Computed values

A neutral antimony-site vacancy (site 2 of 2) in orthorhombic AsIn<sub>4</sub>PSb<sub>2</sub> in Pmm2, no. 25 (32-atom cell) was studied in DFT (PBEsol) (remark: doubtful), where its total spin moment m<sub>s</sub> of the cell equals 0.334 Bohr magnetons and its largest atomic spin magnetic moment equals 0.032 Bohr magnetons.
Within DFT (PBEsol), a two-dimensional structure of BrHfN is found to have a CBM depth below vacuum of 4.05 eV.
Within PBEsol0, tetragonal strontium scandium niobium oxide Sr<sub>2</sub>ScNbO<sub>6</sub> in P4/mmm, no. 123 is found to have a calculated band gap of 2.84 eV.
Within DFT (PBEsol), hexagonal ordered Si<sub>0.5</sub>Ge<sub>0.5</sub> in P6<sub>3</sub>/mmc, no. 194 is found to have a volume of 21.4 A^3/atom.
Within DFT (PBE), a (11-20)-oriented trigonal CGe<sub>3</sub> surface in P3m1, no. 156 (3.6 Å film) is found to have a density of states N(E) averaged over approximately E<sub>F</sub> ± 0.2 eV of 0.171 states/eV per atom.
Within DFT-LDA, a sheet of 3R-MoS2 in R3m (4 layers) is found to have a hole effective mass (harmonic mean over directions) of 0.658 m_e.
When Al (Fm-3m) is measured, the mean surface energy is 1.08 J/m² (at the melting point). Within r2SCAN+D3(BJ), the (001) surface of Al in Fm-3m (6.0 Å film) is found to have a specific surface energy of 1.31 J m-2.
Within HSEsol, a (010)-oriented monoclinic indium telluride InTe surface in C2/m, no. 12 (6.7 Å film) (remark: doubtful: the step to a band edge, which was taken from another method's bands, may not hold here) is found to have an ionization potential (IP) of 5.31 eV.
Within DFT (PBEsol), a (010)-oriented orthorhombic tantalum tungsten carbide Ta<sub>4</sub>WC<sub>5</sub> surface in Immm, no. 71 (8.8 Å film) is found to have an E<sub>vac</sub> − E<sub>F</sub> of 3.70 eV.
A neutral magnesium-site vacancy (next to 3 Se and 1 Te) in trigonal Mg<sub>6</sub>S<sub>2</sub>Se<sub>3</sub>Te in P3m1, no. 156 (48-atom cell) was studied in LAK (remark: doubtful: the moment doesn't fit the electron count, so bands are partly filled on this k-mesh), where its total spin moment m<sub>s</sub> of the cell equals 1.556 Bohr magnetons and its largest atomic spin magnetic moment equals 0.233 Bohr magnetons.
Neutral antisite bismuth on the tellurium sublattice in tetragonal Bi<sub>2</sub>O<sub>2</sub>Te in I4/mmm, no. 139 (25-atom cell, from the pure elements) was studied in DFT (PBE), where its E<sub>form</sub> equals 1.42 eV.
Measurements on Ti2O3 (R-3c) find a formation enthalpy of -1518 kJ/mol (298 K). Within AM05, Th2S3-type Ti2O3 in Pnma (remark: doubtful: it includes the strain energy of another functional's geometry) is found to have a formation energy of -3.03 eV/atom.
Within DFT (PBEsol), a (001)-oriented tetragonal magnesium manganese germanide MgMnGe surface in P4/nmm, no. 129 (12.9 Å film) is found to have an E<sub>vac</sub> − E<sub>F</sub> of 3.57 eV.
a (001)-oriented rock-salt PbSe surface (6.2 Å film) was studied in SCAN (remark: doubtful: it includes the strain energy of another functional's geometry), where its specific surface energy equals 0.17 J m-2.
Within DFT (r2SCAN), orthorhombic cobalt nickel silicide CoNiSi<sub>2</sub> in Pmc2<sub>1</sub>, no. 26 is found to have a density of states N(E) averaged over approximately E<sub>F</sub> ± 0.2 eV of 0.306 states/eV per atom.
Within DFT-LDA, a cadmium-for-gallium substitution (next to 1 P and 3 Sb) in rhombohedral ordered GaP<sub>0.5</sub>Sb<sub>0.5</sub> in R3m, no. 160 (7.14% Cd) is found to have a density of states N(E) averaged over approximately E<sub>F</sub> ± 0.4 eV of 0.131 states/eV per atom.
Within DFT (PBE), a neutral tellurium-site vacancy in rhombohedral PbSeSnTe in R3m, no. 160 (28-atom cell, from the pure elements) (remark: doubtful: it includes the strain energy of another functional's geometry) is found to have an E<sub>form</sub> of 1.34 eV.
tetragonal BaF<sub>4</sub>Sn was studied in DFT-LDA, where its calculated maximum bandgap in the neighbourhood of the Fermi energy equals 3.380 eV and its calculated HOMO-LUMO energy gap ΔE<sub>HL</sub> equals 3.380 eV.
trigonal ordered AlSe<sub>0.25</sub>S<sub>0.75</sub> in P3m1, no. 156 was studied in PBE+D3(BJ), where its calculated maximum bandgap in the neighbourhood of the Fermi energy equals 1.289 eV and its calculated HOMO-LUMO energy gap ΔE<sub>HL</sub> equals 1.289 eV.
Within DFT (PBE), a (110)-oriented tetragonal yttrium scandium nitride YScN<sub>2</sub> surface in P4/mmm, no. 123 (9.5 Å film) is found to have a specific surface energy of 0.90 J m-2.
rhombohedral CaGe<sub>2</sub>MgSi<sub>2</sub> in R3m, no. 160 was studied in DFT (PBEsol), where its single-crystal elastic constant C33 equals 91.52 GPa and its single-crystal elastic constant C44 equals 35.47 GPa.
hexagonal niobium vanadium nitride Nb<sub>2</sub>VN<sub>3</sub> in P-6m2, no. 187 was studied in WC, where its density of states N(E) averaged over approximately E<sub>F</sub> ± 0.4 eV equals 0.210 states/eV per atom.
Within GLLB-SC, monoclinic HfS<sub>5</sub>SeSn<sub>2</sub> in Cm, no. 8 is found to have a conduction-band effective mass of 0.71 m_e.
Within SevenNet-0 (machine-learned potential), a neutral silicon-site vacancy in β-N<sub>4</sub>Si<sub>3</sub> (28-atom cell, Si-rich) is found to have an E<sub>form</sub> of 10.90 eV.
Within DFT (PBEsol), tetragonal Br<sub>4</sub>Cs<sub>2</sub>GeI<sub>2</sub>Pb in I4/mmm, no. 139 is found to have a calculated density of 4.771 g/cc, an avg. NN distance r<sub>NN</sub> of 3.048 Å, a lattice parameter a of 8.027 Å, a lattice parameter c of 12.09 Å, an average distance from I to its 2 nearest neighbors of 3.023 Å and an average distance from Br to its 2 nearest neighbors of 2.838 Å.
A (110) slab of tetragonal WNi intermetallic in P4/mmm, no. 123 (7.5 Å film) was studied in PET-OMat-S (machine-learned potential), where its specific surface energy equals 2.68 J m-2.
Experimentally, CdTe (F-43m) has an ionisation energy of 5.7 eV. Within DFT (PBE), a (10-10)-oriented hexagonal CdTe surface (16.2 Å film) is found to have an ionization potential (IP) of 5.29 eV.
Within DFT (PBE), tetragonal hafnium zirconium tin oxide Hf<sub>2</sub>ZrSnO<sub>8</sub> in I-42m, no. 121 is found to have a conduction-band effective mass of 0.86 m_e.
Within DFT (PBE), C54 Si<sub>2</sub>Ti in Fddd, no. 70 is found to have a density of states N(E) averaged over approximately E<sub>F</sub> ± 0.2 eV of 0.373 states/eV per atom.
Within PBE+D3(BJ), a two-dimensional structure of monoclinic yttrium niobium selenide YNbSe<sub>4</sub> in P2/m, no. 10 (2 layers) is found to have an E<sub>vac</sub> − E<sub>F</sub> of 5.70 eV.
A sheet of Ta2MoWS8 was studied in WC (remark: doubtful: it includes the strain energy of another functional's geometry), where its mixing enthalpy ΔH<sub>mix</sub> with respect to TaWS<sub>4</sub> and TaMoS<sub>4</sub> in the same 2D structure equals -0.758 meV per atom.
a (110)-oriented body-centered cubic V surface (4.2 Å film) was studied in DFT (r2SCAN), where its density of states N(E) averaged over approximately E<sub>F</sub> ± 0.2 eV equals 1.610 states/eV per atom.